Computed values

Formula & Method & Remark & E$_{seg}$ relative to the most stable bulk Ti site (negative = bound) [eV] \\
\hline
O transport along the (11$\bar{2}$1)/[1$\bar{1}$00] symmetric tilt grain boundary in hexagonal close-packed Ti & DFT-PBEsol & the same calculation in r2SCAN missed its lab check & 0.01 \\